Simulation summary

Formula; Case; Method; Remark; Result
reaction CpH* → (Cp)* + H* on Sc/Si-terminated ScSi(010) (axes c < a < b); -; rev-vdW-DF2; this method missed its lab check; "reaction barrier measured from the adsorbed reactant 0.22 eV; transition-state energy referenced to the vapor-phase reactant -1.21 eV"
gaseous WCl5(SMe); name: pentachloro(methanethiolato)tungsten; ωB97M-V without VV10//ωB97X-D3(BJ); not checked against measurements; isotropic static electronic polarizability 24.6 Å³
fifth transition state in the aqueous cleavage of the Si-N bond of Si(NH2)2(OH)-NHSiH3 (a cluster model of silicon nitride) by water (helped by NH3); "3 further explicit waters, etchant at 1 mol/L, associative path; at this point: Si-N breaks"; B3LYP-D4/C-PCM; -; "Si–N_LG distance (LG: leaving group) 2.373 Å; unsigned wavenumber of the imaginary mode 131 1/cm"
polar orthorhombic (Pca21) HfO2 with Ni on 9.38% of the cation sites and compensating vacancies on 4.69% of the O sites; stress-free, one quasi-random Hf29Ni3O61 cell, single domain, axis 1 the long one and 3 along the polarization as counted from fluorite; HSE; not checked against measurements; "e33 -0.73 C/m2; e31 -0.66 C/m2; e32 -0.69 C/m2; e15 0.00 C/m2; e24 0.85 C/m2"